Computed values

Within DFT (PBEsol), Pt2Pd3Cu in #123 is found to have an average volume per atom of 14.2 Å³/atom.
Ge3TaC in Pm-3m was studied in DFT (PBEsol), where its density of states within about 0.4 eV of the Fermi energy equals 0.759 states/eV per atom and its maximum zone-centre phonon frequency ω_max of the modelled cell equals 380.5 1/cm.
CaMgInZn3 in #139 was studied in DFT-LDA (remark: doubtful: it includes the strain energy of another functional's geometry), where its ΔEf equals -0.11 eV per atom.
Within PBEsol+D3(BJ), K4SnGeSe2Te2 in #6 (remark: doubtful: it includes the strain energy of another functional's geometry) is found to have a ΔEf of -0.76 eV per atom.
RbSiH3 (rubidium silanide) in #11 was studied in DFT (PBEsol), where its ΔEf equals -0.16 eV per atom.
Within HSE06 hybrid DFT, ordered BaAs2.25P0.75 in #1 is found to have an average nearest-neighbor distance around As (CN = 2) of 2.386 Å.
Within DFT (PBEsol), AlB2As3 in #119 (under 7.5 GPa) (remark: without LO-TO splitting) is found to have a highest phonon wavenumber at q = 0 (without LO–TO splitting) of 689 1/cm.
Within r2SCAN meta-GGA, SrAgP in #187 is found to have a density of states within about 0.2 eV of the Fermi energy of 0.128 states/eV per atom.